First-principles data

Q: What does HSE06 give for triclinic IrAl₁₆Ga₈In₇O₄₈ in P1?
A: The volume is 11.6 Å³ per atom.

Task: estimate the r2SCAN result for hexagonal Ta₃ZnS₆ in P6₃22.
Answer: volume 18.1 Å³ per atom

Q: What does r2SCAN give for orthorhombic ordered MgTe₀.₀₈S₀.₉₂ in Immm?
A: The volume is 18.6 Å³ per atom.

Task: estimate the r2SCAN+U result for orthorhombic W₈PdCu₈Ba₁₅O₄₈ in Pmm2.
Answer: volume 13.6 Å³ per atom

Q: What does r2SCAN give for orthorhombic SnPbPd in Cmce?
A: The volume is 23.4 Å³ per atom.

Task: estimate the r2SCAN result for rhombohedral Al₄Nb₄Si₄C₁₁ in R3̄m.
Answer: volume 11.0 Å³ per atom

Task: estimate the r2SCAN result for Ag22Cu8TiTa8MoTe40 in P-4.
Answer: volume 31.2 Å³ per atom

Q: What does r2SCAN give for FeCoNiGa in F-43m?
A: The volume is 11.7 Å³ per atom.

Q: What does r2SCAN give for hexagonal VScC₂ in P6₃/mmc?
A: The volume is 10.6 Å³ per atom.

Task: estimate the r2SCAN result for MgHf2TiN4 in P-6m2.
Answer: volume 10.9 Å³ per atom

Q: What does r2SCAN give for TaNb2O6 in P-421m?
A: The volume is 11.8 Å³ per atom.

Task: estimate the r2SCAN+rVV10 result for ReSeS in F-43m.
Answer: volume 18.7 Å³ per atom

Q: What does r2SCAN+rVV10 give for Ir2Te3Se3 in R-3?
A: The volume is 24.4 Å³ per atom.

Task: estimate the HSE06 result for tetragonal Zn₃Mg₃Te₄Se₂ in P4̄m2.
Answer: volume 28.9 Å³ per atom

Task: estimate the HSE06 result for monoclinic Zn₅Mg₂O₇ in P2₁.
Answer: volume 11.9 Å³ per atom

Q: What does r2SCAN+rVV10 give for tetragonal SnIn₂HgP₄ in I4̄2m?
A: The volume is 25.3 Å³ per atom.